Calculated properties

## BaCaC2O6 [P321, trigonal]
r²SCAN + SOC results
energy separation of the spin-split valence bands: 0.00 meV
spin splitting of the conduction band: 0.00 meV

## RhMnTi4 [P4/mmm, tetragonal]
r2SCAN results
free-carrier plasma frequency: 3.53 eV
RMS Fermi velocity: 2.72 ×10⁵ m/s
figure of merit ρ_0λ: 11.1 ×10⁻¹⁶ Ω m²
smallest intraband plasma frequency: 1.23 eV
largest intraband plasma frequency: 4.23 eV
resistivity scaling figure of merit ρλ for the best axis: 7.73 ×10⁻¹⁶ Ω m²

## C8H7NO2S [P21/c]
r²SCAN+rVV10 results
ΔE_f: -0.1 eV/atom

## La4SbAs2Se [P2/m, monoclinic]
r²SCAN+rVV10 results
N_5d(E_F) of La in states/(eV·La atom): 0.42
N_4f(E_F) of La in states/(eV·La atom): 0.062
N_5s(E_F) of Sb in states/(eV·Sb atom): 0.001
N_5p(E_F) of Sb in states/(eV·Sb atom): 0.088
N_4s(E_F) of As in states/(eV·As atom): 0.001
N_4p(E_F) of As in states/(eV·As atom): 0.058

## Al5P3Se3 [Pmm2, orthorhombic]
r2SCAN results
average volume per atom: 23 Å3/atom

## La4Au3In [Pmm2]
r2SCAN results
theoretical band gap in the presence of spin-orbit coupling: 0.00 eV

## GaCu4Pt [P-3m1, trigonal]
r2SCAN results
N(E_F): 0.32 per eV per atom

## Eu2O2S [P-3m1]
HSE06 results
theoretical minimum direct band gap: 1.79 eV

## C18H14Cl2PdS2 [P-1, triclinic]
r²SCAN+rVV10 shifted to the HSE06 gap results
long-wavelength refractive index: 1.89
electronic dielectric constant: 3.57
index of refraction at 589 nm: 1.95
Δn (long-wavelength limit): 0.130
birefringence (λ = 589 nm): 0.131
Abbe number: 19

## ZnTi4C2S [P-6m2, hexagonal]
r2SCAN results
unscreened Drude plasma energy: 3.27 eV
lowest principal unscreened plasma frequency: 1.55 eV
lowest bulk plasmon energy: 20.01 eV
solar absorptance of an opaque sample: 47 %
light transmittance τ_v of a 10 nm layer: 32 %
width of the hyperbolic region: 0.00 eV

## Ni4TmB [P6/mmm, hexagonal]
r2SCAN results
average Tm Bader charge: 1.64 e
average Ni Bader charge: -0.33 e
average B Bader charge: -0.32 e

## K2HfSe3 [Cmcm]
r²SCAN+rVV10 results
theoretical lowest direct bandgap including spin-orbit interaction: 1.67 eV

## SnK4Br6 [R-3c, rhombohedral]
r²SCAN+rVV10 results
hole effective mass in the ab plane: 3.3 m₀
m_h* (∥ c): 2.0 m₀

## RbBr2F [P4/mmm, tetragonal]
r²SCAN+rVV10 shifted to the HSE06 gap results
n_⊥c (λ = 589 nm): 1.56
refractive index along the c axis at 589 nm: 2.54

## Y2Co2Ag [Cmmm]
r2SCAN results
average Y Bader charge: 1.61 e
average Co Bader charge: -1.00 e
average Ag Bader charge: -1.22 e

## GaCs6As3 [P2_1/m, monoclinic]
r²SCAN+rVV10 results
energy above the convex hull: 0.0 meV/atom
cohesive energy (E_coh): 2.31 eV/atom
density: 4.85 g/cm^3